First-principles data

[HSE06] O hopping along O-Si⁴⁺-O in amorphous SiO2, model E (around 38: Si-O-Si 123° and 116°): formation energy relative to the atom in crystalline Si = 3.99 eV, energy change in the hop = 0.445 eV
[PET-MAD (a learned potential)] P hopping along Si⁰-Ge(for Si³⁺)-O at a Si(110)/SiO2 interface, model C (entry 40: Si-Si 2.34 Å, Si-O-Si 140°): formation energy relative to the atom in crystalline Si = 2.95 eV, energy change in the hop = 0.593 eV
[HSE06] Al diffusion step along O-Si⁴⁺-O in a-SiO2 (model A, site 76, θ(Si-O-Si) = 137°, 158°): formation energy relative to the atom in crystalline Si = 1.99 eV, energy change in the hop = 1.65 eV, migration barrier = 1.65 eV
[PET-MAD (a learned potential)] interfacial Ga migration in Si(110)/SiO2 at ε = -3.5% (model A, O–Si⁴⁺–O path around site 17, θ(Si–O–Si) = 135° and 117°): formation energy relative to the atom in crystalline Si = 4.77 eV, energy change in the hop = -1.49 eV
[r2SCAN (CP2K, on a learned potential's structure)] P diffusion step along O-Si⁴⁺-O in a-SiO2 (model A, site 134, θ(Si-O-Si) = 171°, 138°): formation energy relative to the atom in crystalline Si = 3.26 eV, energy change in the hop = -0.701 eV
[HSE06] Si hopping along Si⁰-Si²⁺-O at a Si(001)/SiO2 interface, model B (entry 46: Si-Si 2.34 Å, Si-O-Si 150°) at +7.0% strain: formation energy relative to the atom in crystalline Si = 3.09 eV, energy change in the hop = 0.189 eV
[PET-MAD (a learned potential)] N hopping along Si¹⁺-Si³⁺-O at a Si(111)/SiO2 interface, model A (entry 29: Si-Si 2.34 Å, Si-O-Si 136°) at -8.0% strain: formation energy relative to the atom in crystalline Si = -1.55 eV, energy change in the hop = 4.75 eV
[PET-MAD (a learned potential)] germanium diffusion step along S-Si⁴⁺-O (S replacing O, around 3, 124° and 162° Si-O-Si angles) in model A of the -5.0%-strained Si(001)–SiO2 boundary: formation energy relative to the atom in crystalline Si = 4.36 eV, energy change in the hop = -0.0365 eV
[PET-MAD (a learned potential)] S hopping along Si²⁺-O-Si⁴⁺ at a Si(001)/SiO2 interface, model A (across 15: Si-O-Si 142°): formation energy relative to the atom in crystalline Si = 1.71 eV, migration barrier = 0.919 eV
[PET-MAD (a learned potential)] As hopping along O-Si⁴⁺-O at a rough Si(001)/SiO2 interface (around 24: Si-O-Si 145° and 131°): formation energy relative to the atom in crystalline Si = 4.63 eV, energy change in the hop = -0.420 eV
[r2SCAN (CP2K, relaxed, arrangements: 3)] C hopping along O-Si⁴⁺-O in amorphous SiO2, model A (around 5: Si-O-Si 119° and 156°): formation energy relative to the atom in crystalline Si = 3.80 eV, energy change in the hop = 0.524 eV
[r2SCAN (VASP, relaxed)] Ge hopping along O-Si⁴⁺-O at a Si(110)/SiO2 interface, model D (around 28: Si-O-Si 158° and 135°): formation energy relative to the atom in crystalline Si = 4.69 eV, energy change in the hop = -0.862 eV
[r2SCAN (CP2K, on a learned potential's structure, mesh: 2)] O migration along the Si⁰–Si²⁺–NH path (NH substituting for O) at the Si(111)/SiO2 interface under -3.0% strain (model A, entry 71, Si–Si bond length 2.41 Å, Si–O–Si bond angle 148°): formation energy relative to the atom in crystalline Si = -1.14 eV, energy change in the hop = 3.87 eV
[PET-MAD (a learned potential)] B migration along Si²⁺–O–Ge (Ge replacing Si⁴⁺) at the Si(001)/SiO2 interface under -1.2% strain (model B, across 28, ∠Si–O–Si = 158°): formation energy relative to the atom in crystalline Si = 2.45 eV, energy change in the hop = -1.70 eV
[PET-MAD (a learned potential)] C jump for entry 7 (2.42 Å Si–Si bond, 128° Si–O–Si bridge) of the model G Si(110)–SiO2 interface at -2.0% applied strain, following Sn (in place of Si⁰), Si³⁺ and O in that order: formation energy relative to the atom in crystalline Si = 1.32 eV, energy change in the hop = 2.52 eV
[HSE06] Si migration along the Si²⁺–O–C path (C replacing Si³⁺) at the Si(110)/SiO2 interface under -1.8% strain (model D, across-type path 12, Si–O–Si angle 134°): formation energy relative to the atom in crystalline Si = 2.84 eV, energy change in the hop = -0.853 eV
[r2SCAN (VASP, on a learned potential's structure)] O-to-O hopping of Sb around Si⁴⁺ in model A of the Si(111)–SiO2 interface (site 7, Si–O–Si = 131° and 127°): formation energy relative to the atom in crystalline Si = 3.97 eV, energy change in the hop = 0.835 eV
[PET-MAD (a learned potential)] Tl hopping along O-Si⁴⁺-O at a Si(110)/SiO2 interface, model A (around 17: Si-O-Si 135° and 117°) at -1.2% strain: formation energy relative to the atom in crystalline Si = -2.02 eV, energy change in the hop = 6.78 eV
[HSE06] Mg migration along the O–Sn–O pathway (Sn substituted for Si⁴⁺) at the Si(110)/SiO2 interface (model B, around site 23, Si–O–Si angles of 139° and 128°): formation energy relative to the atom in crystalline Si = -5.08 eV, energy change in the hop = 2.13 eV, migration barrier = 2.58 eV
[PET-MAD (a learned potential)] interfacial Pb migration in Si(110)/SiO2 at ε = +2.0% (model A, O–Si⁴⁺–O path around site 35, θ(Si–O–Si) = 150° and 153°): formation energy relative to the atom in crystalline Si = 1.73 eV, energy change in the hop = 0.284 eV
[PET-MAD (a learned potential)] C jump NH (O site) → Si⁴⁺ → O at SiO2/Si(001) (model B, ε = -3.0%, around site 12, Si-O-Si = 138° and 133°): formation energy relative to the atom in crystalline Si = 3.33 eV, energy change in the hop = 1.29 eV
[PET-MAD (a learned potential)] O hopping along Ge(for Si³⁺)-S(for O)-Ge(for Si⁴⁺) at a Si(001)/SiO2 interface, model A (across 2: Si-O-Si 124°): formation energy relative to the atom in crystalline Si = 2.20 eV, migration barrier = 1.03 eV
[PET-MAD (a learned potential)] Pb diffusion hop via O-Ge-O, with Ge occupying the Si⁴⁺ site, at a +4.2%-strained SiO2/Si(001) interface (model A, around site 1, ∠Si-O-Si = 118° and 132°): formation energy relative to the atom in crystalline Si = 1.03 eV, energy change in the hop = -1.06 eV
[PET-MAD (a learned potential)] C hopping along Si⁰-Ge(for Si³⁺)-O at a Si(110)/SiO2 interface, model G (entry 7: Si-Si 2.42 Å, Si-O-Si 128°) at +4.0% strain: formation energy relative to the atom in crystalline Si = 2.00 eV, energy change in the hop = 0.573 eV